Q: What does B3LYP-D4/C-PCM give for the initial intermediate in aqueous-phase Ge–Sn bond breaking by HF₂⁻ in the Ge(OH)₃–SnH₃ cluster model of GeSn (3 further explicit waters, etchant at 1 mol/L, associative path; at this point: adduct)?
A: The Ge–Sn(leaving group) distance is 2.617 angstrom, the new Ge–F bond length is 1.954 angstrom and the angle between the newly formed bond and the leaving-group bond is 90 deg.

Task: estimate the B3LYP-D4/C-PCM result for the intermediate in the aqueous cleavage of the Ge-Sn bond of GeH2(OH)-SnH3 (a cluster model of GeSn) by water (3 further explicit waters, in pure water, direct path with no adduct; at this point: with the bond broken and a new group on the center).
Answer: Ge–Sn(leaving group) distance 4.321 angstrom

Task: estimate the B3LYP-D4/C-PCM result for the fourth intermediate in the aqueous oxidation of the Ge-Sn bond of GeF3-SnH3 (a cluster model of GeSn) by peracetic acid (3 further explicit waters, etchant at 1 mol/L, multistep oxidation; at this point: with the bond broken and nothing in its place).
Answer: Ge–Sn(leaving group) distance 5.615 angstrom